Compound  Symmetry  Case  lab value  Functional  Remark  Result
Ba2PbUO6  Fm-3m  hole-type charge carriers  -  HSE06 with spin–orbit coupling  -  highest power factor over relaxation time (300 K) 22 ×10¹⁰ W/(m K² s); highest power factor over relaxation time (600 K) 36 ×10¹⁰ W/(m K² s); highest power factor over relaxation time (900 K) 40 ×10¹⁰ W/(m K² s)
NaMg(SO4)F  C2/c  -  -  r²SCAN  -  mean phonon frequency (Na) 168 cm-1; mean phonon frequency (Mg) 331 cm-1; mean phonon frequency (S) 694 cm-1; mean phonon frequency (O) 517 cm-1; mean phonon frequency (F) 329 cm-1
strontium tetraborate (SrB4O7)  Pmn21  -  -  r²SCAN  -  mean phonon frequency (Sr) 131 cm-1; mean phonon frequency (B) 847 cm-1; mean phonon frequency (O) 603 cm-1
δ′-Ti2N  I41/amd  at 300 K  -  r²SCAN  -  frequency below which heat is carried in 100 nm grains (50%) 151 cm-1; frequency below which heat is carried in 100 nm grains (90%) 260 cm-1
carborundum (SiC)  P63mc  -  SiC (phase not stated): electronic permittivity 6.7 (approximate)  r²SCAN  -  strongest Raman line 789 cm-1; strongest Raman line percent of area 34; strongest Raman line efficiency 52 ×10⁻⁹ per cm per sr; total Raman efficiency 150 ×10⁻⁹ per cm per sr; mean electronic permittivity 6.61
La3WO6(BO3)  P63  -  -  r²SCAN  signs depend on the cell's orientation  piezoelectric stress coefficient (e14) -0.14 C/m²; piezoelectric stress coefficient (e15) 0.46 C/m²; piezoelectric stress coefficient (e31) 1.80 C/m²; piezoelectric stress coefficient (e33) 2.93 C/m²
thortveitite-type indium pyrosilicate  -  -  -  r²SCAN  -  highest polar longitudinal frequency 1214 cm-1
CaLaNS  R3m  hole-type charge carriers  -  r2SCAN with spin–orbit coupling  -  highest power factor over relaxation time (300 K) 28 ×10¹⁰ W/(m K² s); highest power factor over relaxation time (600 K) 43 ×10¹⁰ W/(m K² s); highest power factor over relaxation time (900 K) 47 ×10¹⁰ W/(m K² s)
Heusler Au2HfIn  -  -  -  PBEsol with spin–orbit coupling  -  plasma energy 5.6 eV; root mean square Fermi speed 0.88 ×10⁶ m/s; states of both spins at Fermi level 0.29 per eV per atom; electron phonon coupling lambda 0.51; transport electron phonon coupling 0.57; phonon energy below which half of the transport coupling lies 5.7 meV
Sm2O2(CN2)  P-3m1  -  -  r²SCAN  -  rms displacement along one axis at 0 K (Sm) 0.031 Å; rms displacement along one axis at 0 K (C) 0.058 Å; rms displacement along one axis at 0 K (O) 0.053 Å; rms displacement along one axis at 0 K (N) 0.065 Å
TaNiAs  Pnma  -  -  r2SCAN with spin–orbit coupling  The undoped crystal's own electrons and holes change the coefficient by 10 μV/K or more up to 10²¹ per cm³ at 300 K, up to 10²¹ at 600 K and up to 10²¹ at 900 K, and the second set's often at heavier doping and lower temperature too. Those values hang on the overlap, and on giving electrons and holes the same relaxation time. r2SCAN can close a real gap. HSE06 gives these bands no gap  undoped conductivity over relaxation time (300 K) 47 ×10¹⁸ per Ω m s; undoped conductivity over relaxation time (600 K) 62 ×10¹⁸ per Ω m s; undoped conductivity over relaxation time (900 K) 81 ×10¹⁸ per Ω m s
Y2HfO5  Cmcm  conduction electrons  -  HSE06 with spin–orbit coupling  -  Seebeck coefficient at 600 K (doping 1e+18 per cm³) -498 μV/K; Seebeck coefficient at 600 K (doping 1e+19 per cm³) -303 μV/K; Seebeck coefficient at 600 K (doping 1e+20 per cm³) -129 μV/K
Ag2ZnSiO4  I-4  hole-type charge carriers  -  r2SCAN with spin–orbit coupling  The undoped crystal's own electrons and holes change the coefficient by 10 μV/K or more up to 10¹⁸ per cm³ at 600 K and up to 10¹⁹ at 900 K, and the second set's often at heavier doping and lower temperature too. Those values, of which some even have their sign reversed, hang on the gap, and on giving electrons and holes the same relaxation time. r2SCAN usually makes a gap too narrow. HSE06 gives these bands a gap of 2.06 eV  highest power factor over relaxation time (300 K) 26 ×10¹⁰ W/(m K² s); highest power factor over relaxation time (600 K) 33 ×10¹⁰ W/(m K² s); highest power factor over relaxation time (900 K) 33 ×10¹⁰ W/(m K² s)
ordered Mg0.2Cd0.8Te  R3m  -  -  r2SCAN+rVV10  -  volume 34 Å³/atom
clinopyroxene magnesium metagermanate  C2/c  -  -  r²SCAN  -  band gap's slope at 300 K -0.85 meV/K; band gap's zero point shift -584 meV; band gap's shift at 300 K -709 meV; band gap's change from 0 to 300 K -125 meV; mean electronic permittivity 3.20
HoPtSn  P-62m  -  -  r²SCAN  -  mean linear thermal expansion at 300 K 10.9 ppm/K; mean linear thermal expansion from 300 to 1000 K 11.2 ppm/K; fully quasi harmonic thermal expansion at 300 K 11.7 ppm/K; electrons part of thermal expansion 0.1 ppm/K; mean Gruneisen parameter at 300 K 2.07; thermal pressure at 300 K 3.9 MPa/K